Calculated properties

Task: estimate the DFT-r2SCAN result for Hf2ON2 [P1].
Answer: electron effective mass along a direction 21° from [110] 0.64 mₑ, electron effective mass along a direction 15° from [101] 0.66 mₑ and electron effective mass along a direction 5° from [1−1−1] 0.69 mₑ

Task: estimate the r2SCAN+rVV10 result for SnHgK2S4 [C2].
Answer: electron effective mass m* 0.39 mₑ

Q: What does DFT-r2SCAN give for IrRh3La2Si4 [P-4m2]?
A: The unscreened Drude plasma energy is 3.99 eV, the minimum unscreened plasma energy over polarizations is 2.12 eV, the lowest plasmon excitation energy is 16.22 eV, the −ε1/ε2 at 633 nm is 0.00, the solar-weighted absorptance of an optically thick sample is 44 % and the visible light transmittance of a 10 nm film is 33 %.

Task: estimate the DFT-r2SCAN result for BiAuPdRh [F-43m].
Answer: mean Bader charge on rhodium atoms -0.19 e, mean Bader charge on palladium atoms -0.14 e, mean Bader charge on gold atoms -0.32 e and mean Bader charge on bismuth atoms 0.65 e

Q: What does DFT-r2SCAN give for AlIn5Sr [P4/mmm]?
A: The strontium 4d density of states at the Fermi energy per eV per strontium atom is 0.29, the indium 5s density of states at the Fermi energy per eV per indium atom is 0.094, the indium 5p density of states at the Fermi energy per eV per indium atom is 0.33 and the aluminum 3p density of states at the Fermi energy per eV per aluminum atom is 0.15.

Task: estimate the DFT-HSE06 result for cubic Fe3B7O13I.
Answer: calculated Eg 3.93 eV

Task: estimate the DFT-r2SCAN result for Sc2Ge [P4/nmm].
Answer: real part ε1 of the complex permittivity for 633 nm light 11 and imaginary permittivity ε″ at 633 nm 22

Q: What does DFT-r2SCAN give for In2PdIrMg4 [P-6m2]?
A: The mean Mg Bader volume is 7.1 Å³, the mean Ir Bader volume is 41.0 Å³, the mean Pd Bader volume is 35.4 Å³ and the mean In Bader volume is 25.8 Å³.

Task: estimate the DFT-r2SCAN result for HgCs2F4 [I4/mmm].
Answer: mh (∥ ab) 0.75 mₑ

Q: What does DFT-r2SCAN give for ZrFe3Zn9 [C2/m]?
A: The magnetic moment is 0.19 Bohr magnetons per atom.

Q: What does DFT-r2SCAN give for RhY4 [I41/amd]?
A: The magnetization is 0.076 T and the spin polarization ratio at the Fermi level is 5 %.

Q: What does DFT-r2SCAN give for PaCmO4 [R-3m]?
A: The size of the spin moment μS per curium atom with spin-orbit interaction included is 6.29 μB.